formula	space group	theory	shear modulus [GPa]	Young's modulus [GPa]	measured
monoclinic Ge2Te3	C2/m	r2SCAN+rVV10	6	15	-
triclinic Y4NiMn3O12	P-1	r2SCAN+U	81	212	-
rhombohedral Zr3N2	R-3c	DFT (r2SCAN)	122	306	-
SrTi(PO4)2	C2/c	r2SCAN+rVV10	51	127	-
SrB2S4	P21/c	DFT (r2SCAN)	28	71	-
monoclinic Li3Zn2SbO6	C2/m	DFT (r2SCAN)	61	155	-
tetragonal TaW4	I4/m	DFT (r2SCAN)	136	354	Ta0.2W0.8 (alloy, Im-3m): Young's modulus = 321 GPa (polycrystal, powder metallurgy, read from smoothed curve)
orthorhombic dicesium molybdate	-	DFT (r2SCAN)	8	21	-
Ag8In	I4/mmm	DFT (r2SCAN)	28	76	-
monoclinic Hf2ZrC2	C2/m	DFT (r2SCAN)	120	293	-
Pt5Se4	P21/c	DFT (r2SCAN)	54	143	-
Ba3Sn2P4	P21/c	DFT (r2SCAN)	25	62	-